DFT results

Within DFT-PBEsol, Ba4Mg5Y (space group P4/mmm) is found to have a ΔEf of -0.06 eV per atom.
Within DFT-HSE06, CsSn2Br5 (space group I4/mcm) is found to have a ΔEf of -1.17 eV per atom.
Within DFT-r2SCAN, Yb2GdIn3 (space group P-3m1) is found to have a ΔEf of -0.64 eV per atom.
Co6Ga5Al (space group Cmmm) was studied in DFT-HSE06 (remark: doubtful: it includes the strain energy of another functional's geometry), where its ΔEf equals -0.13 eV per atom.